| Formula | Symmetry | Case | Method | Remark | Result |
|---|---|---|---|---|---|
| tetragonal Sr2NbO4 | #139 | - | OFR2 | - | mean density of states in a window of roughly ±0.2 eV centred on EF 0.413 states/eV per atom |
| rock-salt ScN | #225 | uniaxial strain ∥ [111]: +4.5%, transverse dimensions constant | LDA | - | mean density of states in a window of roughly ±0.2 eV centred on EF 0.035 states/eV per atom; ΔE vs. the undeformed cell 30.20 meV per atom; applied uniaxial stress (σ > 0 for tension) 19.53 GPa |
| trigonal Y2Zn6In | #164 | - | r2SCAN | - | mean density of states in a window of roughly ±0.2 eV centred on EF 0.549 states/eV per atom |
| tetragonal W5Mo | #123 | - | BLYP | - | mean density of states in a window of roughly ±0.2 eV centred on EF 0.533 states/eV per atom |
| hexagonal Ta4Nb3 | #191 | - | LDA | - | mean density of states in a window of roughly ±0.2 eV centred on EF 0.999 states/eV per atom |
| orthorhombic Y2MnCo2 | #71 | - | HISS | doubtful: it relaxed to a cell whose proportions differ from the given one's by over 8% | mean density of states in a window of roughly ±0.2 eV centred on EF 0.473 states/eV per atom; spin polarisation near the Fermi level -1.90 %; highest spin magnetic moment among all atomic sites 4.396 Bohr magnetons |
| hexagonal NbTiGe | #189 | - | HSE06 | doubtful: the average over energy may be far from the value at the Fermi level itself, and can even change the other way | mean density of states in a window of roughly ±0.2 eV centred on EF 0.423 states/eV per atom |
| PdCoO2 delafossite | - | +1.6% (10-10) biaxial strain, out-of-plane dimension fixed | r2SCAN | - | mean density of states in a window of roughly ±0.2 eV centred on EF 0.141 states/eV per atom; ΔE vs. the undeformed cell 9.377 meV per atom; mean in-plane stress σ∥ (positive = tensile) 8.853 GPa; average electron speed at the Fermi level 5.475 10⁵ m/s |
| cubic MnCoNiMg | #216 | - | PBEsol | - | mean density of states in a window of roughly ±0.2 eV centred on EF 0.524 states/eV per atom; average electron speed at the Fermi level 1.738 10⁵ m/s; spin polarisation near the Fermi level 58.13 %; polycrystalline shear modulus in the Voigt-Reuss-Hill approximation 76.20 GPa; Young's modulus (Voigt–Reuss–Hill average) 195.5 GPa; elastic modulus C11 210.1 GPa |
| monoclinic Ga2Zn | #12 | - | PBEsol | - | mean density of states in a window of roughly ±0.2 eV centred on EF 0.352 states/eV per atom; free-carrier plasma energy averaged over all directions 11.34 eV; ρ × λ (directional average) 6.011 10⁻¹⁶ Ω m² |
| δ-WC | - | under biaxial strain of +3% in the (11-20) plane | r2SCAN | - | mean density of states in a window of roughly ±0.2 eV centred on EF 0.122 states/eV per atom; ΔE vs. the undeformed cell 51.25 meV per atom; mean in-plane stress σ∥ (positive = tensile) 25.30 GPa |
| tetragonal Pb2CrO4 | #139 | - | HISS | - | mean density of states in a window of roughly ±0.2 eV centred on EF 0.117 states/eV per atom; spin polarisation near the Fermi level 73.92 %; highest spin magnetic moment among all atomic sites 1.912 Bohr magnetons |
| rhombohedral Ta2W4Ti | #166 | - | r2SCAN | - | mean density of states in a window of roughly ±0.2 eV centred on EF 0.925 states/eV per atom |
| orthorhombic Hf3TiCN3 | #25 | keeping the Hf3ZrCN3 lattice | optB88-vdW | doubtful: the k-mesh, or the interpolation on it, may be too coarse | mean density of states in a window of roughly ±0.2 eV centred on EF 0.345 states/eV per atom |
| orthorhombic GeNb3C3Sn | #25 | under biaxial strain of +0.5% in the (001) plane | r2SCAN-L | - | mean density of states in a window of roughly ±0.2 eV centred on EF 0.500 states/eV per atom |
| cubic FeIr7 | #225 | - | r2SCAN | not the ground state; doubtful | mean density of states in a window of roughly ±0.2 eV centred on EF 0.700 states/eV per atom |
| orthorhombic Sn2Ge5C | #35 | under biaxial strain of +1.6% in the (100) plane | SOGGA | - | mean density of states in a window of roughly ±0.2 eV centred on EF 0.201 states/eV per atom; ΔE vs. the undeformed cell 3.977 meV per atom; mean in-plane stress σ∥ (positive = tensile) 1.705 GPa |
| hexagonal MgRhSi | #189 | keeping the MgRhGa lattice | r2SCAN | - | mean density of states in a window of roughly ±0.2 eV centred on EF 0.388 states/eV per atom |
| orthorhombic Nb5Pd | #65 | under biaxial strain of -1% in the (010) plane | r2SCAN | - | mean density of states in a window of roughly ±0.2 eV centred on EF 0.830 states/eV per atom; ΔE vs. the undeformed cell 2.859 meV per atom; mean in-plane stress σ∥ (positive = tensile) -2.650 GPa |
| trigonal ordered RuSi0.5Ge1.5 | #156 | keeping the Sn2SiGe3 lattice | HSEsol+SOC | doubtful: a control may not isolate what it is meant to, or may not be quite as described | mean density of states in a window of roughly ±0.2 eV centred on EF 0.378 states/eV per atom |
| tetragonal Mo8Pd | #139 | - | r2SCAN | - | mean density of states in a window of roughly ±0.2 eV centred on EF 0.894 states/eV per atom |
| tetragonal TiV3 | #123 | - | HSE06 | - | mean density of states in a window of roughly ±0.2 eV centred on EF 1.351 states/eV per atom; average electron speed at the Fermi level 4.202 10⁵ m/s |
| tetragonal Ti2SiPTe2 | #115 | keeping the Hf2SiPTe2 lattice | LDA | - | mean density of states in a window of roughly ±0.2 eV centred on EF 0.349 states/eV per atom |
| trigonal ordered Sn0.5Ge0.25Si0.25 | #156 | - | r2SCAN | - | mean density of states in a window of roughly ±0.2 eV centred on EF 0.204 states/eV per atom; average electron speed at the Fermi level 4.467 10⁵ m/s |
| TiPtSSe3 | Pm | +1.5% biaxial strain in the (100) plane, other dimensions held | rVV10 | - | mean density of states in a window of roughly ±0.2 eV centred on EF 0.116 states/eV per atom; ΔE vs. the undeformed cell 4.649 meV per atom; mean in-plane stress σ∥ (positive = tensile) 2.215 GPa |
| hexagonal NbCuAg | #194 | - | rVV10 | - | mean density of states in a window of roughly ±0.2 eV centred on EF 0.367 states/eV per atom |
| CSi3 | Cmcm | - | SCAN+rVV10 | - | mean density of states in a window of roughly ±0.2 eV centred on EF 0.086 states/eV per atom |
| monoclinic ordered Y2As0.5Sb0.5Bi | #10 | - | r2SCAN | - | mean density of states in a window of roughly ±0.2 eV centred on EF 0.114 states/eV per atom |
| SrCaCuGa | Amm2 | on the lattice of SrCaPdGa | r2SCAN | - | mean density of states in a window of roughly ±0.2 eV centred on EF 0.787 states/eV per atom; average electron speed at the Fermi level 4.125 10⁵ m/s; free-carrier plasma energy averaged over all directions 4.275 eV; ρ × λ (directional average) 14.79 10⁻¹⁶ Ω m² |
| BaSrPt | I4mm | on the lattice of BaSrCu | HSE06 | - | mean density of states in a window of roughly ±0.2 eV centred on EF 0.518 states/eV per atom |
| Zr3Ti3Ge2As | P-62m | +2% biaxial strain in the (0001) plane, other dimensions held | PBEsol | - | mean density of states in a window of roughly ±0.2 eV centred on EF 0.395 states/eV per atom; ΔE vs. the undeformed cell 14.11 meV per atom; mean in-plane stress σ∥ (positive = tensile) 6.221 GPa |
| Zr2CuZn6 | P6/mmm | on the lattice of Zr2AgZn6 | PBEsol | - | mean density of states in a window of roughly ±0.2 eV centred on EF 0.485 states/eV per atom |